L12 NbRh3 (r²SCAN geometry) was studied in LAK, where its mean Fermi velocity vF equals 6.45 ×10⁵ m/s.